Simulation summary

formula & space group & system & theory & remark & result \\
\hline
Ni3Si & Pm-3m & Ir on Ni's site, rich limits set by the pure elements or spontaneous vacancies, ignoring other compounds & PBEsol on r2SCAN geometries & not checked against measurements & heat of solution of bulk iridium at the Ni-rich limit 0.51 eV; heat of solution of bulk iridium at the Si-rich limit -0.20 eV \\
IrO$_2$ & P4$_2$/mnm & tin-for-oxygen substitution, chemical potentials bounded by the elemental phases or spontaneous vacancy formation, competing compounds not considered & PBEsol on r2SCAN geometries & not checked against measurements & heat of solution of bulk tin at the Ir-rich limit 5.31 eV; heat of solution of bulk tin at the O-rich limit 6.63 eV \\
interstitial Sc impurity in hydrogenated silicon nitride dielectric (amorphous SiN:H, [H] = 20 at.%) & - & charge q = +1, E$_F$ − E$_{VBM}$ = E$_g$/2, mean of the per-cell minimum-energy sites & HSE06 on r2SCAN geometries & not checked against measurements; the glass is a bond-switching model; the guest binds to a flaw of the glass in some cells & solution energy relative to an isolated Sc atom -5.44 eV \\
Ta$_4$N$_5$ & I4/m & sodium-for-tantalum substitution, chemical potentials bounded by the elemental phases or spontaneous vacancy formation, competing compounds not considered & RPBE on r2SCAN geometries & not checked against measurements & heat of solution of bulk sodium at the Ta-rich limit 1.80 eV; heat of solution of bulk sodium at the N-rich limit 0.03 eV \\
TiC & Fm$\bar{3}$m & lanthanum-for-titanium substitution, chemical potentials bounded by the elemental phases or spontaneous vacancy formation, competing compounds not considered & optB86b-vdW on r2SCAN geometries & not checked against measurements & heat of solution of bulk lanthanum at the Ti-rich limit 6.04 eV; heat of solution of bulk lanthanum at the C-rich limit 5.18 eV \\
AlRh & Pm$\bar{3}$m & lanthanum-for-rhodium substitution & optB86b-vdW on r2SCAN geometries & not checked against measurements; may not be converged with the cell's size & La impurity formation energy, referenced to bulk La and bulk Rh 5.85 eV \\
NbAl3 & I4/mmm & In on Nb's site & RPBE on r2SCAN geometries & not checked against measurements & In impurity formation energy, referenced to bulk In and bulk Nb 4.01 eV \\
Ni2Al3 & P-3m1 & B trapped at a vacancy of Ni, B next to 8 Al and 3 Ni, including the vacancy's formation, B taken from B2H6 with release of H2, removed Ni referred to the pure element & RPBE on rescaled r2SCAN geometries & not checked against measurements & solution energy without ZPE correction 2.66 eV; heat of solution with the ZPE correction calculated in r2SCAN 2.28 eV \\
extra Fe atom in organosilicate glass (SiCOH) with CH$_2$ as a quarter of its bridges & - & charge q = +1, E$_F$ − E$_{VBM}$ = E$_g$/2, mean of the per-cell minimum-energy sites & r2SCAN+rVV10 on r2SCAN geometries & not checked against measurements; the glass is a bond-switching model & formation energy in the Fe-rich limit (bulk Fe reference) 3.24 eV; solution energy relative to an isolated Fe atom -1.65 eV \\
Al$_2$Au & Fm$\bar{3}$m & osmium-for-gold substitution, chemical potentials bounded by the elemental phases or spontaneous vacancy formation, competing compounds not considered & PBEsol on r2SCAN geometries & not checked against measurements & heat of solution of bulk osmium at the Au-rich limit 0.77 eV; heat of solution of bulk osmium at the Al-rich limit -0.58 eV \\
interstitial Co in a-SiCN:H with 21 at.% H & - & charge q = -1, E$_F$ − E$_{VBM}$ = E$_g$/2, mean of the per-cell minimum-energy sites & PBEsol on r2SCAN geometries & not checked against measurements; the glass is a bond-switching model; the guest binds to a flaw of the glass in some cells; the glass settled further in some cells; this method may prefer other sites & formation energy in the Co-rich limit (bulk Co reference) 1.21 eV; solution energy relative to an isolated Co atom -4.61 eV \\
TiSi2 & Cmcm & interstitial Ir & RPBE on r2SCAN geometries & not checked against measurements & Ir defect formation energy (reference: elemental bulk Ir) 0.56 eV \\
HfC & Fm-3m & Fe on C's site & RPBE on r2SCAN geometries & not checked against measurements & dissolution energy of Fe with bulk Fe and diamond as reference states 5.51 eV \\
IrSi & Pnma & indium-for-iridium substitution, chemical potentials bounded by the elemental phases or spontaneous vacancy formation, competing compounds not considered & RPBE on r2SCAN geometries & not checked against measurements & heat of solution of bulk indium at the Ir-rich limit 1.88 eV; heat of solution of bulk indium at the Si-rich limit 0.55 eV \\
Mo3Si & Pm-3n & Zr on Mo's site, rich limits set by the pure elements or spontaneous vacancies, ignoring other compounds & PBEsol on r2SCAN geometries & not checked against measurements & heat of solution of bulk zirconium at the Mo-rich limit -0.11 eV; heat of solution of bulk zirconium at the Si-rich limit -0.60 eV \\
TaN & P$\bar{6}$2m & one Br atom captured by the Ta monovacancy, lowest-energy V_Ta site, Br coordination: 6 N + 1 Ta, incl. E$_f$(V_Ta), μ_Br from HBr with H$_2$ released, μ_Ta from pure Ta & PBEsol on rescaled r2SCAN geometries & not checked against measurements & solution energy without ZPE correction 7.18 eV; heat of solution with the ZPE correction calculated in r2SCAN 7.19 eV \\
NbN & P$\bar{6}$m2 & zinc interstitial & DFT (r2SCAN) & not checked against measurements & Zn defect formation energy (reference: elemental bulk Zn) 8.24 eV \\
Ta$_2$C & P$\bar{3}$m1 & lithium-for-tantalum substitution, chemical potentials bounded by the elemental phases or spontaneous vacancy formation, competing compounds not considered & RPBE on r2SCAN geometries & not checked against measurements & heat of solution of bulk lithium at the Ta-rich limit 2.84 eV; heat of solution of bulk lithium at the C-rich limit 1.85 eV \\
AlTi$_2$C & P6$_3$/mmc & antimony-for-carbon substitution & PBEsol on r2SCAN geometries & not checked against measurements & dissolution energy of Sb with bulk Sb and diamond as reference states 6.35 eV \\
interstitial Rh in Si-rich a-SiN:H (13 at.% H) & - & charge q = -1, E$_F$ − E$_{VBM}$ = E$_g$/2, mean of the per-cell minimum-energy sites & DFT (r2SCAN) & not checked against measurements; the glass is a bond-switching model & formation energy in the Rh-rich limit (bulk Rh reference) 0.21 eV; solution energy relative to an isolated Rh atom -5.19 eV \\
TiSi & Pnma & one Br atom captured by the Si monovacancy, Br adjacent to 5 Ti and 2 Si, including the cost of creating the vacancy, HBr as Br source with H$_2$ as by-product, elemental reservoir for the removed Si & DFT (r2SCAN) & not checked against measurements & solution energy without ZPE correction 3.47 eV; dissolution energy including zero-point vibrational energy 3.48 eV \\
AlMo$_3$ & Pm$\bar{3}$n & zirconium-for-aluminum substitution, chemical potentials bounded by the elemental phases or spontaneous vacancy formation, competing compounds not considered & RPBE on r2SCAN geometries & not checked against measurements & heat of solution of bulk zirconium at the Mo-rich limit 0.99 eV; heat of solution of bulk zirconium at the Al-rich limit 1.91 eV \\
W & Pm$\bar{3}$n & chromium interstitial & optB86b-vdW on r2SCAN geometries & not checked against measurements & Cr defect formation energy (reference: elemental bulk Cr) 5.45 eV \\
Co_i in amorphous HfAl$_2$O$_5$ & - & charge state 0, averaged over the lowest-energy site in each cell & DD-PBE0 on r2SCAN geometries & not checked against measurements; a learned potential made the glass; the glass settled further in some cells & solution energy relative to an isolated Co atom -1.04 eV \\